Calculated properties

rVV10 run on CV2 (P-3m1), +1.2% uniaxial strain along [11-20] finished: theoretical band gap = 0.00 eV [experiment: unstrained VC0.5 (alloy, orthorhombic, Pbcn): band gap 0 eV (a metal, no gap)]
rVV10 run on monoclinic OsHBr6 (C2/m) (remark: doubtful: the gap is so narrow that the bands may be inverted) finished: mean electron mass = 1.74 electron masses
PET-MAD-S 1.6 (machine-learned potential) run on tetragonal ordered RbMgAs0.5Sb0.5 (P4mm) finished: bulk modulus = 24 GPa
GFN1-xTB (tight binding) run on orthorhombic PbSi3CGe3 (Pmm2), (100)-plane biaxial strain: +3.6% finished: density of states within about 0.2 eV of the Fermi level = 0.037 states/eV per atom, energy relative to the unstrained cell = 24.54 meV/atom, mean in-plane stress, positive in tension = 4.725 GPa
rev-vdW-DF2 run on orthorhombic ordered Zn0.25Cd0.25Hg0.5Se0.25Te0.75 (Pmm2) finished: energy of formation = -0.26 eV per atom
LDA run on monoclinic Hf2ZrS2TeSe3 (Cm) (remark: doubtful: it includes the strain energy of another functional's geometry) finished: energy of mixing from Hf2ZrS2Se4 and Hf2ZrS2Te4 in the C2/m structure = 6.815 meV/atom
DD-RSH-CAM run on rhombohedral CaMgSbI (R-3m) finished: theoretical smallest direct gap = 3.340 eV
CHGNet 0.3.0 (machine-learned potential) run on orthorhombic ordered Sn0.25Si0.75 (Imm2), -0.8% uniaxial deformation along [001] (remark: without LO-TO splitting) finished: top optical phonon = 352 cm⁻¹
rVV10 run on monoclinic Hf2PtSe3STe2 (Cm), (001)-plane biaxial strain: +3% finished: volume = 26.8 Å³ per atom
r²SCAN run on Al5PSb4 (R3m) finished: lowest optical phonon at the zone centre (negative if imaginary) = 41.41 cm⁻¹, mean lattice thermal conductivity at 300 K = 26.45 W/(m K), lattice thermal conductivity across the c axis at 300 K = 29.59 W/(m K), mean lattice thermal conductivity at 300 K with a single isotope of each element = 27.07 W/(m K)
MACE-MPA-0 (machine-learned potential) run on NiSi2 (Fm-3m), +2.25% biaxial strain in the (110) plane, other dimensions held (remark: without LO-TO splitting) finished: top optical phonon = 258 cm⁻¹
PET-MAD-S 1.6 (machine-learned potential) run on triclinic ordered AgZnAl0.5In0.5Se3 (P1) finished: transverse speed of sound in a polycrystal = 1.867 km/s, elastic Debye temperature = 213.5 K